Calculated properties

Crystal; Symmetry; Method; Lowest zone-center optical phonon frequency (negative if imaginary) [cm^-1]
CsNa₂P; Pmmn, no. 59; PBEsol; 42.62